Simulation summary

With optB86b-vdW, we obtain for tetragonal ThSbTe (space group P4/nmm) a net magnetization of 0.00 μB/atom.
Calculations on tetragonal Pd₄Sn (space group I4/m) with r²SCAN yield a bulk resistivity at room temperature of 5.5 μΩ·cm.
With r2SCAN+rVV10, we obtain for the (210) face of orthorhombic mercuric chloride (HgCl₂) (space group Pnma) an ionization energy of 8.02 eV.
With HSE, we obtain for tetragonal Al₂SbP (space group P-4m2) a net magnetization of 0.00 μB/atom.
Calculations on monoclinic OsSbTe (space group P2₁/c) with strained cells' stresses (r2SCAN+rVV10) yield a longitudinal elastic constant cl (input to AMSET) of 260 GPa.
With Meep, on r2SCAN, we obtain for tetragonal BaLaO (space group P4/nmm) an extinction ratio of the wire-grid polariser at a wavelength of 193 nm of 9.5 dB and a wire-grid transmission for the passed polarisation at 193 nm of 26 %.
With Boltzmann equation in r2SCAN, we obtain for YIr2O6 (space group P-31m) a relative coherence contribution to the lattice thermal conductivity at 300 K (BTE, r2SCAN) of 2.18 % and a mode-averaged phonon linewidth normalized by frequency at 300 K with the r2SCAN meta-GGA of 1.0 %.
Calculations on tetragonal Pt₅Zn₂Sn (space group I4/mmm) with r²SCAN yield a shear modulus of elasticity of 52 GPa and an elastic modulus (E) of 143 GPa.
With r2SCAN+rVV10, we obtain for triclinic NaSc₃(H₂PO₃)₆(HPO₃)₂ (space group P-1) a mass density of 2.40 g/cm^3, a signed distance to the hull of all other phases (positive above) of 4 meV atom⁻¹ and a cohesive energy (E_coh) of 4.87 eV atom⁻¹.
With Boltzmann equation in r2SCAN+rVV10, with Na's mass set to 2, we obtain for hexagonal NaSnP (space group P6₃mc) (temperature: 300, grain: 20, mass of: Na, mass: 2.0) a relative coherence contribution to the lattice thermal conductivity at 300 K (BTE, r2SCAN, one element's mass changed) of 1.08 %, a four-phonon scattering fraction for heat-carrying modes at 300 K from the Boltzmann transport equation with r2SCAN and an altered atomic mass for one element of 13.9 %, a phonon mean free path at 50% cumulative lattice thermal conductivity at 300 K (BTE, r2SCAN, one element's mass changed) of 40.0 nm, a r2SCAN phonon thermal conductivity in the a direction at 300 K from Boltzmann transport theory with one element's mass artificially altered of 8.38 W m-1 K-1, a κl,b (300 K, BTE, r2SCAN, mass substitution on one element) of 8.38 W m-1 K-1 and a c-axis lattice thermal conductivity at 300 K from the Boltzmann transport equation in r2SCAN with the atomic mass of one element altered of 2.71 W m-1 K-1.
Calculations on orthorhombic Zn₂AlO₂N (space group Cmc2₁) with HSEsol yield a calculated minimum direct energy gap of 3.30 eV, a mass density of 5.10 g/cm^3 and a signed distance to the hull of all other phases (positive above) of 21 meV atom⁻¹.
Calculations on La3NbO7 (space group Pnma) with r²SCAN yield a lattice contribution to the thermal conductivity along a at 300 K (Boltzmann transport, r2SCAN functional) of 2.28 W m-1 K-1, a κph(300 K) parallel to b from the Peierls–Boltzmann equation at the r²SCAN level of 1.71 W m-1 K-1, a r2SCAN BTE lattice thermal conductivity along c at 300 K of 1.48 W m-1 K-1, a MFP below which phonons contribute 50% of κ_lat at 300 K (r²SCAN, BTE) of 5.7 nm, a direction-averaged phonon thermal conductivity of the isotopically pure crystal at 300 K from the Boltzmann transport equation with r2SCAN of 1.83 W m-1 K-1 and a four-phonon contribution to the total scattering rate of heat-carrying phonons at 300 K (BTE, r2SCAN) of 18.7 %.
Calculations on orthorhombic zinc silicon nitride (space group Pna2₁) with r2SCAN+rVV10 yield a V/N of 10.2 Å3/atom.
With an optimally tuned hybrid (PBE-based), we obtain for RaSi6N8 (space group Imm2) a tuned short-range Fock exchange fraction α of 26.9 % and a spread of the WF selected for tuning of 1.40 Å².
Calculations on Cs2CdTe2 (space group Ibam) with HSE yield a calculated energy gap of 2.73 eV.
Calculations on tetragonal SrBe₂N₂ (space group I4/mcm) with DD-r2SCANH with spin-orbit coupling yield a calculated energy gap of 3.80 eV.
Calculations on cubic Y₄SbTe₃ (space group Pm-3m) with Meep, on r2SCAN+rVV10 yield an extinction ratio of the wire-grid polariser at a wavelength of 365 nm of 14.8 dB and a wire-grid transmission for the passed polarisation at 365 nm of 71 %.
Calculations on quaternary Heusler VFeCoAl (space group F-43m) with r2SCAN+DMFT at 600 K with a fixed double counting, paramagnetic, with an assumed rate for phonons yield an electrical resistivity at 600 K from dynamical mean-field theory of 143 μΩ·cm.
Calculations on tetragonal AgInGeSe₄ (space group I-4) with HSE yield a calculated minimum direct energy gap of 1.91 eV, a mass density of 5.38 g/cm^3 and a signed distance to the hull of all other phases (positive above) of 5 meV atom⁻¹.
With r2SCANh, we obtain for tetragonal LiMgBN₂ (space group I-4m2) a V/N of 12.5 Å3/atom.
Calculations on BiCu7O12 (space group Im-3) with r2SCAN+U, with PBEsol+U's ε∞ yield a static relative permittivity of 70.6.
With r²SCAN, we obtain for tetragonal Ag₂GaAlSe₄ (space group I-4) a formation enthalpy of -0.64 eV atom⁻¹.
Calculations on orthorhombic ScInTe₃ (space group Cmc2₁) with HSE yield a valence-band DOS effective mass md* from HSE06 of 0.36 m0, a p-type Fermi surface complexity factor calculated with the HSE06 hybrid functional of 0.9, a smallest eigenvalue of the HSE06 hole effective mass tensor of 0.29 m0, a HSE06 hole effective mass along the heaviest direction of 0.64 m0, a minimum same-k energy spacing between the topmost valence band and the next near the valence band maximum in HSE06 of 0.11 eV and an assured HSE06 complexity factor for holes of 0.9.
With r2SCAN+U, we obtain for BaCu3O4 (space group Pm-3n) a net magnetization of 0.00 μB/atom.
With r2SCANh, we obtain for trigonal BaBi₂O₆ (space group P-31m) a formation enthalpy of -1.46 eV atom⁻¹.
Calculations on pyrochlore lutetium pyrogermanate with r²SCAN yield a bulk modulus B0 of 226 GPa.
Calculations on tetragonal LaZnPO (space group P4/nmm) (start: r²SCAN, carriers: electrons) with G₀W₀@r2SCAN yield a G0W0 electron effective mass along the lightest direction of 0.19 m0, a maximum eigenvalue of the G0W0 electron effective mass tensor of 0.97 m0, an assured electron DOS mass mde from one-shot GW of 0.31 m0, a Nv*K* (electrons, G_0W_0) of 1.4 and an assured Fermi surface complexity factor for electrons from G0W0 of 1.4.
Calculations on Ca3Ti2O7 (space group Cmc21) with G₀W₀@r2SCAN yield a calculated spin-orbit-corrected G0W0 minimum direct gap of 4.52 eV and a calculated G₀W₀+SOC gap difference Eg(direct) − Eg(fundamental) of 0.06 eV.
With Meep, on r2SCAN, we obtain for rhombohedral Sc₅SbSe₄ (space group R-3m) an extinction ratio of the wire-grid polariser at a wavelength of 365 nm of 11.6 dB and a wire-grid transmission for the passed polarisation at 365 nm of 70 %.
Calculations on Mg2InSbN4 (space group Pmn21) with DD-r2SCANH with spin-orbit coupling yield an energy by which the lowest direct gap exceeds the band gap with the DD-r2SCANH functional of 0.00 eV.
Calculations on triclinic CaGd₄O₇ (space group P-1) with r²SCAN (remark: the magnetic order is undecided) yield a maximum atomic magnetic moment μ_max of 6.86 μ_B, a magnetisation μ0M of 0.23 T and an energy advantage of parallel spin alignment over the best alternative arrangement of -4 meV per magnetic atom.
Calculations on trigonal Ti₃TaAl₂C₂ (space group P3m1) with r²SCAN yield a net magnetization of 0.00 μB/atom.